Task: estimate the r²SCAN result for rutile tin(IV) oxide.
Answer: theoretical density 6.90 g/cm3, energy above the convex hull of competing phases -514 meV atom⁻¹ and cohesive energy (E_coh) 4.85 eV atom⁻¹
When it is measured, the density is 6.8 g/cm³ (cassiterite (rutile type)) and the cohesive energy is 4.7372 eV per atom (tetragonal, 0 K).

Task: estimate the r²SCAN result for vanadium monoboride [I41/amd].
Answer: theoretical density 5.72 g/cm3, energy above the convex hull of competing phases 11 meV atom⁻¹, cohesive energy (E_coh) 6.34 eV atom⁻¹ and DOS at the Fermi level 0.32 per eV per atom
When VB (CrB type, Cmcm) is measured, the density is 5.44 g/cm³ (pycnometry).

Q: What does r2SCAN+U give for copper(II) metasilicate [Pmma]?
A: The theoretical density is 4.01 g/cm3 and the energy above the convex hull of competing phases is 35 meV atom⁻¹.

Task: estimate the r²SCAN result for Co2RbAs2 [I4/mmm].
Answer: theoretical density 5.81 g/cm3 and energy above the convex hull of competing phases -52 meV atom⁻¹

Task: estimate the r²SCAN result for Mn3Co8Si5 [Pm-3m].
Answer: theoretical density 7.47 g/cm3, energy above the convex hull of competing phases 5 meV atom⁻¹, cohesive energy (E_coh) 4.89 eV atom⁻¹ and DOS at the Fermi level 0.19 per eV per atom

Task: estimate the r²SCAN result for CrCaKO4F [C2/c].
Answer: theoretical density 2.70 g/cm3 and cohesive energy (E_coh) 4.98 eV atom⁻¹

Q: What does r2SCAN+rVV10 give for ZnHgCuAgBr6 [C2]?
A: The theoretical density is 5.49 g/cm3 and the cohesive energy (E_coh) is 2.44 eV atom⁻¹.

Task: estimate the r²SCAN result for Sb2O3F3 [R32].
Answer: theoretical density 5.01 g/cm3, energy above the convex hull of competing phases 143 meV atom⁻¹, cohesive energy (E_coh) 3.81 eV atom⁻¹ and DOS at the Fermi level 0.13 per eV per atom